Simulation summary

formula & space group & theory & formation energy from the elements [eV per atom] \\
\hline
monoclinic ordered NiGe0.25Si0.75 & Pm, No. 6 & PBE & -0.4 \\